Formula	Symmetry	System	Theory	Remark	Result
zinc-blende SiGe	F-43m	Ni on Si's site, an ordered alloy, net spin 1 μB at charge -1 and 2 μB at charge -2	DFT-HSE06	the spin is unsure	(−/2−) CTL above the VBM 0.67 eV; (−/2−) CTL below the CBM 0.42 eV
copper	Fm-3m, No. 225	selenium on a copper site at a coherent twin boundary (CTB) on (111)	PBEsol on r²SCAN geometries	not checked against measurements	segregation energy at the site closest to the fault plane (negative = bound) -0.077 eV
free pair of neutral zinc and molybdenum atoms	-	lowest electronic state found, relative to the separate atoms	scalar-relativistic MP2	not checked against measurements	pair interaction energy at an interatomic distance of 0.3 Å 8055.1 eV; pair interaction energy at an interatomic distance of 0.35 Å 5424.2 eV; pair interaction energy at an interatomic distance of 0.4 Å 3757.9 eV; pair interaction energy at an interatomic distance of 0.45 Å 2682.6 eV; pair interaction energy at an interatomic distance of 0.5 Å 1976.5 eV; pair interaction energy at an interatomic distance of 0.6 Å 1059.1 eV
wurtzite AlN	P63mc	interstitial N, charge -1, atom: N with 1 N at 1.51 Å and 4 Al at 1.75 to 2.03 Å, part of the defect	DFT-r2SCAN	-	ground-state partial charge on nitrogen from Bader analysis -1.64 e; Δq_Bader(N) relative to the pristine bulk 0.76 e
transition state of the gas-phase protolysis Rh(cod)Cp + N2H4 → Rh(NH2NH)(cod) + CpH	-	singlet path; cod: 1,5-cyclooctadiene	ωB97X-D3(BJ)	-	forming H–C bond length 1.22 angstrom; forming-bond H-C Mayer BO 0.67
bare Si(001)-2×1	-	band of the wag of SiH2 bonded to C and Si (mixed with the rock of CH3 bonded to Si; one mode per cell) at the reacting site after the step SiH3CH3(g) → SiH2CH3* + H* (at the two atoms of one dimer (bare Si and bare Si)), 2.4 nm² cell	r²SCAN+rVV10	the product may have lower forms	band composition (share of the assigned motion) 44 %
dizirconium silicide	I4/mcm, No. 140	zirconium vacancy (VZr)	RPBE + transition-state theory with r²SCAN vibrations	the same calculation in r2SCAN missed its lab check on diffusion in compounds	log₁₀(D_d / cm² s⁻¹) of the defect itself at 300 °C, perpendicular to the c axis -15.3
decomposition of surface-bound N2H4 to surface-bound NH2NH and H on Mo(110) with 7.1 coadsorbed F atoms per nm²	-	1.12 nm² cell	RPBE//rev-vdW-DF2	the layer rearranges into a higher form than its reference, and a lower one may exist; any barrier to entering the layer is left out	transition-state energy relative to the gas-phase reactant 0.21 eV
indium gallium zinc oxide	R3m, No. 160	substitutional yttrium on the zinc site (YZn)	r²SCAN with HSE06 band edges	a further charge may be stable; this method missed its lab check	max. stable charge state q 1 e; minimum stable charge state 0.00 e
amorphous 1:3:6 indium-gallium-zinc oxide	-	O atom (of a hydroxyl; neighbours Zn at 2.04 Å (which has 5 O), Zn at 2.05 Å (4 O), Ga at 2.11 Å (5 O); H at 0.974 Å; 0.97 Å from the defect) at interstitial H (charge -1; as a hydroxyl; nearest metals Zn at 2.5 Å, Zn at 2.6 Å, Zn at 2.7 Å, Ga at 2.8 Å and Ga at 2.8 Å)	HSE06 on r²SCAN geometries	such values missed their lab check; a learned potential made the glass; metals trap two of the electrons, and in HSE06 such forms are almost never as stable as charge +1	C_Q(¹⁷O) -5.96 MHz; EFG asymmetry parameter η 0.39
wurtzite gallium nitride	P63mc, No. 186	substitutional iridium on the gallium site (IrGa), net spin 0 μB at charge +2 and 1 μB at charge +1	DFT-r2SCAN	from an extrapolated curve; such barriers missed their lab check, and real ones can be far lower	E_b,n (classical, CC diagram, q = +2 before capture) 0.33 eV
SiCl4/m-ZrO2(001) (clean surface)	-	coverage 0.93 per nm², intact	r²SCAN+rVV10	the surface is metastable, as it has a lower form; at best metastable, as a reacted form is lower in r2SCAN+rVV10	Bader charge on the adsorbate (net, positive for electron loss) 0.09 e; vacuum level shift upon adsorption 0.50 eV
C	Fd-3m	interstitial Cl, charge -1, no free-carrier scattering, 1e20 defects/cm³	HSE06 (partly with r²SCAN force constants) + T-matrix and Boltzmann transport	the same calculation in r2SCAN missed its lab check on dopants that give free carriers; from a small supercell, whose images affect the defect strongly	lattice contribution to thermal conductivity at 300 K including boundary scattering with L_b = 20 nm 60.2 W m⁻¹ K⁻¹; lattice contribution to thermal conductivity at 300 K including boundary scattering with L_b = 100 nm 152 W m⁻¹ K⁻¹; lattice contribution to thermal conductivity at 300 K including boundary scattering with L_b = 1000 nm 291 W m⁻¹ K⁻¹
gas-phase reaction InMe2(NHiPr) → InMe2(NH2) + propene	-	-	PBE0-D3(BJ)	not checked against measurements	enthalpy of reaction at 298 K 74.2 kJ/mol; reaction entropy change at 298 K, 1 bar 183 J/(mol K)
Li interstitial in a-SiOCN with 11% H	-	charge +1, mean over cells	DD-PBE0 on r²SCAN geometries	not checked against measurements; the glass is a bond-switching model	overall barrier to travel 10 Å from the most stable position 0.87 eV
SO4²⁻ binding to [Co(H2O)6]³⁺ in water to give [Co(SO4)(H2O)5]⁺ with release of H2O	-	ligand, in any protonation state: sulfate	ωB97M-V/SMD//B3LYP-D4 with 12 explicit outer waters	this method missed its lab check; the method's mean absolute error on like measurements is 1.8 log units	common logarithm of the equilibrium binding constant at 25 °C 7.1; standard Gibbs free energy of reaction at 25 °C -40.3 kJ/mol
Si-site vacancy at the Si-terminated surface of the MnP-type RhSi(001) slab	-	ideal cut, lowest-energy termination	RPBE	the same calculation in r2SCAN missed its lab check on pure metals' adatoms; this ideal face wouldn't be stable in equilibrium	migration barrier parallel to [010] 0.88 eV
the second intermediate in the aqueous cleavage of the Si-O bond of SiF2-O in the ring SiF2O(SiH2O)4 (a cluster model of SiO2) by acid hydrolysis with H3O⁺	-	3 further explicit waters, etchant at 1 mol/L, associative path; at this point: adduct	B3LYP-D4/C-PCM	-	Si-O bond distance (bond to the leaving group) 1.846 angstrom
phosphosilicate glass (PSG) with P:Si = 1:8 (Si32P4O74 model)	-	reaction P-O + HCl → P-Cl + H-O of one molecule with one P-O bond, at one 1.57 Å bond picked as typical, with the attacked P bonded to 4 O, and the leaving O to 1 P and 1 Si at an angle of 134° to the bond	PBE0-D3(BJ) on r²SCAN+rVV10 geometries	not checked against measurements; the glass is a bond-switching model	insertion energy of the intact molecule from the gas phase to a site beside the bond in the empty glass -0.41 eV
*CH2NHCHC → *CHNHCHC + *H over Ni(111)	-	-	rev-vdW-DF2	-	d(C–H) at the transition state for the bond being cleaved 1.57 angstrom; magnitude of the TS imaginary frequency with the slab atoms held fixed 903 cm-1; net Bader charge on the adsorbate in the activated complex -0.54 e; ZPE(TS) − ZPE(reactant state) -0.16 eV
methyl-functionalized amorphous SiO2 (model of SiOCH) with 2.8 Si-CH3/nm² and 1.4 OH/nm²	-	reaction O-H* + Ru(EtCp)2 → O-Ru(EtCp)* + EtCpH (Ru(EtCp)2 = bis(ethylcyclopentadienyl)ruthenium) at a full inhibitor layer of butyltrihydroxysilane (bound by Si(nBu)(OH)3 → SiC4H11O3* + H*; 2.8 per nm²), 1.45 nm² cell	rev-vdW-DF2//r²SCAN+rVV10	not checked against measurements; one patch of a glass that a learned potential made; the slab may have a lower form	reaction energy from the separated reactants to the adsorbed products 2.01 eV; reaction energy from the separated reactants to the separated products 2.90 eV
HCP Ru (0001)/rock-salt TiN (001) (6 atomic planes)/HCP Ru (0001) stack	-	listed from the bottom up, matched at 16:11:16 surface cells, strained by up to 2.1%, each crystal's close-packed rows turned from the last one's by 4° then 4°	DFT-r2SCAN	an idealized interface; a lower structure may exist	σ_Bader(Ru, bottom) -1.4 e/nm²; areal Bader charge density of the TiN 2.7 e/nm²; net Bader charge of the upper Ru normalised to interface area -1.4 e/nm²
reaction Ru(acac)2(CO)2* → Ru(CH3C(O)CC(CH3)O)(acac)(CO)2* + H* on Al-terminated RuAl(100) precovered with 1.9 acac per nm²	-	1.61 nm² cell, acac: acetylacetonate	harmonic transition-state theory on optB88-vdW//rev-vdW-DF2	the same calculation in rev-vdW-DF2 missed its lab check on clean surfaces' barriers; the barrier may be too high, as the path starts above the reactants' lowest state; any barrier to entering the layer is left out; may be too fast, as any rise to the separated fragments isn't counted	log10 of the reactive sticking probability at 300 °C, assuming no blocking by the layer 0.0
gaseous Co(NH2NH)(acac)	-	acac: acetylacetonate	ωB97M-V//ωB97X-D3(BJ)	a ground state's spin is unsure	energy of the doublet relative to the quartet 3.3 kJ/mol